Simulation summary

We ran scalar-relativistic Hartree-Fock on the copper–bromine neutral-atom pair in isolation (pair energy minus the sum of the isolated-atom energies, lowest state found) (remark: not checked against measurements) and found that its interaction energy (0.25 Å apart) is 10334.5 eV, its interaction energy (0.3 Å apart) is 6820.8 eV, its interaction energy (0.35 Å apart) is 4495.3 eV, its interaction energy (0.4 Å apart) is 3089.2 eV, its interaction energy (0.45 Å apart) is 2214.9 eV and its interaction energy (0.5 Å apart) is 1622.9 eV.
We ran scalar-relativistic CCSD(T) on the molybdenum–platinum neutral-atom pair in isolation (pair energy minus the sum of the isolated-atom energies, lowest state found) (remark: not checked against measurements; lacks spin-orbit coupling, which matters here) and found that its interaction energy (1.1 Å apart) is 149.0 eV, its interaction energy (1.2 Å apart) is 91.13 eV, its interaction energy (1.3 Å apart) is 55.33 eV, its interaction energy (1.4 Å apart) is 32.81 eV, its interaction energy (1.5 Å apart) is 18.74 eV and its interaction energy (1.6 Å apart) is 10.01 eV.
When the iron–cobalt neutral-atom pair in isolation (pair energy minus the sum of the isolated-atom energies, lowest state found) is calculated with scalar-relativistic r2SCAN (remark: not checked against measurements), the interaction energy (0.6 Å apart) is 574.3 eV and the interaction energy (0.7 Å apart) is 312.6 eV.
We ran scalar-relativistic ωB97M-V on an isolated pair of neutral H and Pb atoms (lowest electronic state found, relative to the separate atoms) (remark: not checked against measurements; lacks spin-orbit coupling, which matters here) and found that its interaction energy (1 Å apart) is 11.04 eV, its interaction energy (1.1 Å apart) is 6.037 eV, its interaction energy (1.2 Å apart) is 2.748 eV, its interaction energy (1.3 Å apart) is 0.598 eV, its interaction energy (1.4 Å apart) is -0.786 eV and its interaction energy (1.5 Å apart) is -1.650 eV.